Computed values

Compound & Space group & Functional & Theoretical bandgap [eV] \\
\hline
AgSbTeSe & Cm & HSE & 0.12 \\